Calculated properties

* LaTaN2O in Fmmm, #69, C2/m symmetry prior to optimization: MACE-MPA-0 (machine-learned potential) E_f -2.04 eV per atom